According to DFT (PBE), indium aluminum telluride (InAlTe$_{3}$) (space group P6$_{3}$/mmc, #194) (at p = 6 GPa) has a cell parameter a of 4.422 Å, a c of 17.06 Å, a mass per unit volume of 6.030 g cm⁻³, a mean nearest-neighbor separation of 2.712 Å, a minimum first-shell coordination distance d$_{min}$ of Al of 2.553 Å and a first-shell Al bond distance (max.) of 2.739 Å.
In experiments on TiC (P63/mmc), a = 3.06 Å (hexagonal martensite, deformation-induced martensite). In experiments on TiC (Fm-3m), the density is 4.9 g/cm³ (fibre). At the DFT (PBEsol) level, titanium(IV) carbide (TiC) (space group P6$_{3}$/mmc, #194) shows a mass per unit volume of 4.206 g cm⁻³, a mean nearest-neighbor separation of 2.069 Å, a cell parameter a of 3.583 Å, a c of 4.253 Å and an average of the 4 shortest interatomic distances from the Ti site of 2.083 Å.
At the PET-MAD-S 1.6 (machine-learned potential) level, AlIn$_{2}$Sb$_{2}$As (space group P3m1, #156) shows a formation energy from the elements of -0.29 eV per atom.
When unstrained HfSiO4 (amorphous) is measured, the static permittivity is 15. According to DFT (PBEsol), HfSiO4 (space group Cmmm) (on the lattice of TiSiO4) has an ε$_{s}$ of 16.6.
According to GFN1-xTB (tight binding), 4H-Ge (space group P63/mmc) (+2.25% shear strain between [1-100] and [0001]) has a lowest zone-centre optic mode frequency (negative when imaginary) of 41.12 cm⁻¹.
At the rVV10 level, AsSb$_{3}$ (space group Cm, #8) ((100) in-plane biaxial strain of -0.5%) shows a calculated energy gap of 0.00 eV.
According to DFT (r2SCAN), Pd3Nb2S8 (space group Pbam) has a harmonic average of the effective mass of holes over crystal directions of 0.783 m0.
At the DFT (PBE) level, the Na-Co-Pb compound Na$_{2}$CoPb$_{2}$ (space group I4$_{1}$/amd, #141) shows a max. atomic spin moment m$_{s}$ of 0.850 Bohr magnetons.
At the DFT (PBEsol) level, an ultrathin sheet of GaInSSe (remark: doubtful) shows an electron affinity of 4.43 eV.
At the CHGNet 0.3.0 (machine-learned potential) level, hafnium germanide (Hf$_{3}$Ge$_{2}$) (space group P4/mbm, #127) ((110) biaxial strain, ε$_{∥}$ = -3%, ε$_{⊥}$ = 0) shows an E$_{strain}$ of 30.92 meV per atom and a mean in-plane normal stress in the tension-positive convention of -9.789 GPa.
According to hybrid DFT (HSE06), ScCuSi$_{2}$O$_{6}$ (space group C2/c, #15) has a calculated energy gap of 4.39 eV.
At the DFT (PBE) level, HgMg7S6Se2 (space group Cm) shows an average of the 4 shortest interatomic distances from the Mg site of 2.502 Å.
At the DFT (PBEsol) level, copper(I) gallium oxide (CuGaO$_{2}$) (space group P3m1, #156) (cell parameters taken from CuAlO$_{2}$) shows a mean nearest-neighbor separation of 1.864 Å and an average of the 4 shortest interatomic distances from the Ga site of 1.876 Å.
At the DFT (PBEsol) level, FeSi-type ruthenium monosilicide ((001) in-plane biaxial strain of +1.5%) (remark: without LO-TO splitting) shows a highest optical phonon frequency at Γ of 441 cm⁻¹.
At the PBE+U level, CrFeNb2O8 (space group Imm2) shows a calculated E$_{g}$ sampled on the k-grid (possibly larger than the full-zone gap, set to 0 when less than 0.1 eV) of 1.77 eV.
According to DFT (PBE), silver yttrium selenide (AgYSe$_{2}$) (space group P3m1, #156) (cell parameters taken from AgBiSe$_{2}$) has a mean nearest-neighbor separation of 2.721 Å and an average of the 4 shortest interatomic distances from the Y site of 2.809 Å.